{"formula": "Al2SSe2", "sg": "Cc", "case": "+1% uniaxial strain along [001]", "xc": "MACE-MPA-0 (machine-learned potential)", "V/N [Å3/atom]": 25}